Computed values

ThTc2Ru2B4 (space group P42), no spin by r2SCAN → calculated band gap 0.0 eV
LiLu2NbO6 (space group P2_1) by HSE06 → calculated band gap 5.6 eV
GeSi2O6 (space group C2) by r²SCAN0 → calculated band gap 8.2 eV
Na2SiN2 (space group Ibam) by DD-r²SCANH → calculated band gap 4.9 eV
ZnCo(SeO3)2 (space group P2_1/c) by r²SCAN+U → calculated band gap 3.3 eV
WMnFe2 (space group F-43m) by PBE → calculated band gap 0.0 eV
Ce2U4Co9B4 (space group P6/mmm) by r2SCAN → calculated band gap 0.0 eV
SrHf4O9 (space group I-4) by DD-r²SCANH with spin-orbit coupling → calculated band gap 6.6 eV